DFT results

| Crystal | Symmetry | Case | Theory | Remark | ΔE_sub [eV] |
|---|---|---|---|---|---|
| PdGeS | #29 | P_{Ge} center, 1 in 8 | DFT-LDA | doubtful: it includes the strain energy of another functional's geometry | 0.2 |
| Mg6RhAg | C2/m | Zn substituting for Mg (13-fold site), 1 in 24 | r2SCAN meta-GGA | - | 0.2 |